{"formula": "Sc5Bi4Se", "sg": "I4/m", "case": "(001) surface", "xc": "RPBE", "CO adsorption energy (RPBE) [eV]": -0.68}
{"formula": "Ti2CO", "sg": "I41/amd", "case": "(100) surface", "xc": "RPBE", "CO adsorption energy (RPBE) [eV]": -0.686}
{"formula": "InCd2CuSe4 (010)", "sg": "Cm", "xc": "RPBE", "remark": "relaxed again to a volume 10% larger than its try's", "CO adsorption energy (RPBE) [eV]": -0.40, "COOH adsorption energy (RPBE) [eV]": 0.45, "E_ads(CO) − E_ads(COOH) (RPBE) [eV]": -0.84}
{"formula": "Rh4Ru (0001)", "sg": "R-3m", "xc": "RPBE", "CO adsorption energy (RPBE) [eV]": -1.674}